Computed values

| compound | space group | case | method | remark | result | experiment |
|---|---|---|---|---|---|---|
| Ca2NbSnO6 | #87 | - | r²SCAN | - | calculated energy gap 0.00 eV | - |
| Cd4Hg2S3Se3 | #156 | - | PET-OMat-S (machine-learned potential) | - | modulus of rigidity (Hill average) 15.41 GPa; Hill-averaged Young's modulus 41.69 GPa; elastic stiffness coefficient c11 68.27 GPa; elastic stiffness coefficient c12 39.49 GPa; elastic stiffness coefficient c13 32.60 GPa; elastic stiffness coefficient c33 78.99 GPa | - |
| MgCdZnO3 | #156 | - | PBEsol | doubtful | direction-averaged optical dielectric constant 5.082; static refractive index n(0) averaged over directions 2.254 | - |
| CSi5 | #156 | - | PBEsol+SOC | - | D(E) averaged from about 0.2 eV below to about 0.2 eV above E_F 0.111 states/eV per atom | - |
| Mo6BC3 | #38 | - | r²SCAN | - | formation energy from the elements 0.10 eV atom⁻¹ | - |
| KCaBi | P4/nmm | - | PBEsol+D3(BJ) | - | mean atomic volume 37.1 Å³/atom | - |
| ordered Sn0.25Ge0.5Si0.25O2 | #12 | - | r²SCAN | - | formation energy from the elements -2.08 eV atom⁻¹ | - |
| MoS2 (molybdenum(IV) sulfide) | - | two-dimensional (2D) nanosheet | LDA | - | ionization potential (IP) 6.17 eV | - |
| ScAuGa | #186 | biaxially strained by -0.8% in the (0001) plane | LAK | - | D(E) averaged from about 0.2 eV below to about 0.2 eV above E_F 0.576 states/eV per atom | - |
| MgScTe2I | I-4m2 | - | PBEsol | - | mean atomic volume 33.7 Å³/atom | - |
| RbLaAsCl | #160 | at the lattice parameters of CsLaAsCl | PBE0@PBE | - | calculated lowest direct band-gap energy E_dir 3.417 eV | - |
| BaSrZr2O6 | Fm-3m | +0.8% biaxial strain in the (111) plane | HSE06@PBE | - | calculated energy gap 5.03 eV | - |
| TiN (titanium mononitride) | #225 | at the lattice parameters of ZrN | r²SCAN+rVV10 | - | calculated energy gap 0.00 eV | unstrained TiN (rock-salt (B1), Fm-3m): band gap 0 eV (a metal, no gap) |
| Si8CGe7 | C2 | -0.75% biaxial strain in the (001) plane | LDA | doubtful | electron effective mass 0.27 m_0 | - |
| HfV2TiSi8 | Cm | - | LAK | - | calculated energy gap 0.00 eV | - |
| MnP-type platinum monosilicide | - | biaxially strained by +1.5% in the (001) plane | AM05 | - | D(E) averaged from about 0.2 eV below to about 0.2 eV above E_F 0.239 states/eV per atom | - |